Simulation summary

## amorphous-phase Ga2O3, Ga atom (neighbours O at 1.80, 1.85, 1.88 and 1.93 Å; nearest metal Ga at 2.98 Å; 7.28 Å from the defect) at an O vacancy (charge +1; the missing O was bonded to 3 Ga; nearest metals Ga at 1.9 Å, Ga at 2.2 Å, Ga at 3.1 Å, Ga at 3.1 Å and Ga at 3.2 Å)
HSE06 on r2SCAN geometries results
remark: not checked against measurements; a learned potential made the glass; this method's Ga and In couplings were 30 to 70% too small in two measured radicals; the isotropic part lacks core polarization; this form is never the stable one in HSE06
isotropic ⁶⁹Ga hyperfine coupling: 223 MHz
principal ⁶⁹Ga hyperfine value (smallest in size): 213 MHz
principal ⁶⁹Ga hyperfine value (middle in size): 214 MHz
principal ⁶⁹Ga hyperfine value (largest in size): 241 MHz